First-principles data

We ran r2SCAN+rVV10 on 3R-niobium disulfide (R3m) and found that its conduction-band effective mass parallel to the ab plane is 2.1 m_0 and its effective electron mass in the c direction is 46 m_0.
We ran r2SCAN+U on FeO₁₂Pu₃Rb₂ (C2/m) and found that its Rb 4p electron count per atom (filled states) is 6.0, its DOS-weighted average of E − E_VBM over occupied Rb 4p states is -9.84 eV, its Fe 3d electron count per atom (filled states) is 5.5, its DOS-weighted average of E − E_VBM over occupied Fe 3d states is -6.11 eV, its Pu 6d electron count per atom (filled states) is 1.6 and its DOS-weighted average of E − E_VBM over occupied Pu 6d states is -3.67 eV.
When MnRu₂ (C2/m) is calculated with DFT-r2SCAN, the elastic stiffness constant C11 is 387 GPa, the elastic stiffness constant C12 is 117 GPa, the elastic stiffness constant C13 is 130 GPa, the elastic stiffness constant C22 is 395 GPa, the elastic stiffness constant C23 is 124 GPa and the elastic stiffness constant C33 is 354 GPa.
When Ti6FeAs2 (P-62m) is calculated with DFT-r2SCAN, the Ti 3d electron count per atom (filled states) is 3.0, the occupied Ti 3d band center relative to the Fermi level is -1.55 eV, the Fe 3d electron count per atom (filled states) is 6.9, the occupied Fe 3d band center relative to the Fermi level is -1.97 eV, the As 4s electron count per atom (filled states) is 1.5 and the occupied As 4s band center relative to the Fermi level is -11.93 eV.
We ran DFT-r2SCAN on Sc2GaAs (Cmcm) and found that its shortest Ga–Ga bond length is 2.55 angstrom and its shortest Sc–As distance is 2.63 angstrom.
When KVF6 (R-3) is calculated with r2SCAN shifted to the HSE06 gap, the photon energy at which the direct absorption coefficient reaches 1 μm⁻¹ is 5.11 eV, the calculated energy difference ΔE (absorption onset minus band gap) is 0.10 eV, the photon energy at which the direct absorption coefficient reaches 10 μm⁻¹ is 5.33 eV, the α at 589 nm (direct transitions only) is 0.00 per μm and the ideal solar cell efficiency η (thickness L = 0.5 μm, direct absorption) is 0.0 %.
We ran DFT-r2SCAN on aluminum nitride and found that its elastic stiffness constant C11 is 408 GPa, its elastic stiffness constant C12 is 138 GPa, its elastic stiffness constant C13 is 105 GPa, its elastic stiffness constant C33 is 384 GPa and its elastic stiffness constant C44 is 123 GPa. Experimentally, it has a C11 of 410 GPa (wurtzite, 300 K), a C12 of 149 GPa (wurtzite, 298 K), a C13 of 100 GPa, a C33 of 389 GPa and a C44 of 125 GPa (wurtzite, 298 K).
When Ge₆La₄Zn₅ (Cmc2₁) is calculated with DFT-r2SCAN, the ⟨q_Bader⟩(La) is 1.48 e, the ⟨q_Bader⟩(Zn) is 0.12 e and the ⟨q_Bader⟩(Ge) is -1.09 e.
When BaNa₄Sb₂ (R3̄m) is calculated with r2SCAN+SOC, the spin-splitting energy ΔE (VB) is 0.00 meV, the linear-in-k valence-band spin-splitting parameter is 0.00 eV Å, the spin splitting of the conduction band is 0.00 meV and the spin-splitting parameter α of the conduction band is 0.00 eV Å.
We ran DFT-r2SCAN on AlTiZr (Cmcm) and found that its shortest Ti–Al distance is 2.76 angstrom and its shortest Zr–Ti distance is 2.92 angstrom.
When F₆MoTl (C2/m) is calculated with r2SCAN+U shifted to the HSE06 gap, the index of refraction at 589 nm along a principal axis tilted 31° from a is 1.75, the index of refraction along b at a wavelength of 589 nm is 1.77 and the refractive index at 42° from [001] at a wavelength of 589 nm is 1.79.
We ran DFT-r2SCAN on Sc6RhAl2 (P-62m) and found that its plasma frequency is 2.69 eV, its √⟨v_F²⟩ is 2.88 ×10⁵ m/s, its ρλ is 21.5 ×10⁻¹⁶ Ω m², its lowest plasma frequency ωp is 1.74 eV, its largest intraband plasma frequency is 3.96 eV and its resistivity–mean free path product along the best axis is 10.9 ×10⁻¹⁶ Ω m².